First-principles data

1. ordered ZnS0.875Se0.125 in #156, -0.75% biaxial strain in the (0001) plane: DFT (PBE) E_strain 1.322 meV/atom, mean in-plane stress σ∥ (positive = tensile) -1.097 GPa
2. calcium vanadium arsenide CaV2As2 in #164, +1.5% biaxial strain in the (0001) plane: SevenNet-0 (machine-learned potential) E_strain 2.906 meV/atom, mean in-plane stress σ∥ (positive = tensile) 1.547 GPa
3. strontium ruthenium arsenide SrRu2As2 in #139, -3% uniaxial strain along [100]: SevenNet-0 (machine-learned potential) E_strain 4.459 meV/atom, tension-positive uniaxial stress -2.191 GPa
4. ordered Cd0.5Hg0.5Te in #115, -2% uniaxial strain along [100]: Stillinger-Weber (force field) E_strain 2.036 meV/atom, tension-positive uniaxial stress -0.963 GPa
5. MnFe2 in P-3m1, -2% biaxial strain in the (0001) plane: PET-OMat-S (machine-learned potential) E_strain 11.85 meV/atom, mean in-plane stress σ∥ (positive = tensile) -8.568 GPa
6. CuAu-ordered GaP0.5As0.5 in #115, +2% biaxial strain in the (100) plane, other dimensions held: GFN1-xTB (tight binding) E_strain 8.263 meV/atom, mean in-plane stress σ∥ (positive = tensile) 2.732 GPa
7. NaNO2 in #44, -2.4% biaxial strain in the (100) plane: DFT (PBEsol) E_strain 3.764 meV/atom, mean in-plane stress σ∥ (positive = tensile) -1.659 GPa
8. Mo4SSe3Te4 in #156, -1.6% biaxial strain in the (0001) plane: PET-OMat-S+D3(BJ) (machine-learned potential) E_strain 6.840 meV/atom, mean in-plane stress σ∥ (positive = tensile) -3.275 GPa
9. hexagonal La2O3 in #164, +1% biaxial strain in the (0001) plane: PET-OMat-S (machine-learned potential) E_strain 2.141 meV/atom, mean in-plane stress σ∥ (positive = tensile) 2.032 GPa
10. In-Au-Sn compound In3AuSn in #8, +1.2% biaxial strain in the (001) plane: PET-MAD-S 1.6 (machine-learned potential) E_strain 1.243 meV/atom, mean in-plane stress σ∥ (positive = tensile) 0.703 GPa
11. theta-Al2O3, +0.5% uniaxial strain along [010]: PET-OMAD-S (machine-learned potential) E_strain 0.262 meV/atom, tension-positive uniaxial stress 1.746 GPa
12. MgCo6Ge6 in P6/mmm, +1% biaxial strain in the (10-10) plane: SevenNet-l3i5 (machine-learned potential) E_strain 2.426 meV/atom, mean in-plane stress σ∥ (positive = tensile) 2.881 GPa
13. tungsten boride WB4 in #71, +1.5% biaxial strain in the (001) plane: MACE-MPA-0 (machine-learned potential) E_strain 4.850 meV/atom, mean in-plane stress σ∥ (positive = tensile) 5.985 GPa
14. In2AlGaAsSb3 in #38, +5.4% shear strain between [001] and [010]: DFT (PBEsol) E_strain 8.667 meV/atom, τ 1.664 GPa
15. YAlTaNbO8 in #3, +2% uniaxial strain along [010], other dimensions held: SevenNet-0 (machine-learned potential) E_strain 2.835 meV/atom, tension-positive uniaxial stress 3.702 GPa
16. Zn2As2O7 in C2/m, +1.5% biaxial strain in the (100) plane: DFT (PBE) E_strain 2.891 meV/atom, mean in-plane stress σ∥ (positive = tensile) 2.606 GPa
17. Ti-Pd-Zn compound Ti2PdZn in #123, -3% biaxial strain in the (001) plane: PET-OMAD-S (machine-learned potential) E_strain 3.199 meV/atom, mean in-plane stress σ∥ (positive = tensile) -0.919 GPa
18. LaH2F in #191, +1.6% uniaxial strain along [11-20], other dimensions held: DFT (PBEsol) E_strain 1.180 meV/atom, tension-positive uniaxial stress 1.666 GPa
19. Zr-Ni-Al compound ZrNiAl in #189, +1% biaxial strain in the (11-20) plane: PET-MAD-S 1.6 (machine-learned potential) E_strain 1.960 meV/atom, mean in-plane stress σ∥ (positive = tensile) 1.989 GPa
20. ordered WSe1.5Te0.5 in #44, -2.4% biaxial strain in the (010) plane: PET-OMat-S+D3(BJ) (machine-learned potential) E_strain 15.78 meV/atom, mean in-plane stress σ∥ (positive = tensile) -5.180 GPa
21. scandium gallium yttrium nitride Sc2GaY2N5 in #139, +0.5% uniaxial strain along [100]: LAK E_strain 0.291 meV/atom, tension-positive uniaxial stress 1.463 GPa
22. ordered SnS1.25Se0.75 in #160, -1.6% biaxial strain in the (0001) plane: DFT-LDA E_strain 4.217 meV/atom, mean in-plane stress σ∥ (positive = tensile) -1.788 GPa
23. magnesium manganese oxide Mg3MnO4 in #221, +2% biaxial strain in the (001) plane, other dimensions held: rigid-ion Morse (force field) E_strain 8.429 meV/atom, mean in-plane stress σ∥ (positive = tensile) 6.428 GPa
24. B3 AlP, +1.6% biaxial strain in the (111) plane, other dimensions held: GFN1-xTB (tight binding) E_strain 5.378 meV/atom, mean in-plane stress σ∥ (positive = tensile) 2.448 GPa